DFT results

compound & symmetry & case & functional & remark & result \\
\hline
SrMg$_{2}$Sn$_{2}$ & P4/nmm & neutral missing Mg atom (4-fold site), 30-atom cell, from the pure elements & HSE06 & doubtful: it includes the strain energy of another functional's geometry & defect formation enthalpy ΔH$_{f}$ 1.79 eV \\
Ti$_{6}$MoCu & I4/mmm & - & r2SCAN+SOC & - & mean density of states in a window of roughly ±0.4 eV centred on E$_{F}$ 1.201 states/eV per atom \\
In$_{4}$GeS$_{3}$ & Pmmn & - & r2SCAN+SOC & - & mean density of states in a window of roughly ±0.4 eV centred on E$_{F}$ 0.234 states/eV per atom \\
MnFeNi$_{2}$ & Pmmm & - & MEAM (force field) & not the ground state & lowest optical-branch frequency at the BZ center (negative for an imaginary mode) 125.1 cm-1 \\
MnNiF$_{6}$(11-20) slab & R-3 & 4.9 Å film & HSE06 & - & computed energy band gap 2.24 eV \\
Co3PtPd & R3m & (11-20) surface, 5.3 Å film & LDA & - & computed energy band gap 0.00 eV \\
NdNiSb$_{2}$ & P4/nmm & - & PBEsol & - & lattice constant a 4.326 Å; mass density 8.290 g/cc; mean nearest-neighbour (NN) spacing 2.822 Å; closest atom–atom distance 2.537 Å \\
NiTeO & P4/nmm & - & AM05+U & - & mean density of states in a window of roughly ±0.4 eV centred on E$_{F}$ 0.612 states/eV per atom \\